First-principles data

| crystal | symmetry | method | result |
|---|---|---|---|
| AuInSn | Amm2 | optB88-vdW | density of states N(E) averaged over approximately EF ± 0.4 eV 0.390 states/eV per atom |
| MgCd2S3 | Imm2 | PET-OMAD-S (machine-learned potential) | E_f -0.90 eV atom⁻¹ |